crystal, system, theory, remark, shortest aluminum-copper distance [angstrom], Bader charge of the Al solute [e], additional expansion perpendicular to the boundary plane vs. the clean boundary [angstrom]
Al at the Σ9 (111)/(-1-15)[1-10] asymmetric tilt grain boundary in fcc Cu, "solute in place of Cu, solute density per area 1.0 nm⁻²", r²SCAN, a lower structure may exist, 2.54, 1.51, 0.03